DFT results

Task: estimate the HSE06+D3 result for (Se2S2)(SO3F)2 (P-1).
Answer: volume 16 Å³ per atom

Q: What does DFT-r2SCAN give for TiCu3Al (Cmcm)?
A: The volume is 13 Å³ per atom.

Q: What does DFT-HSE06 give for ordered LaIn0.5Ga0.5O3 (P21/c, no. 14)?
A: The volume is 13 Å³ per atom.

Task: estimate the DFT-r2SCAN result for BaSbO3 (Fm-3m, no. 225).
Answer: volume 15 Å³ per atom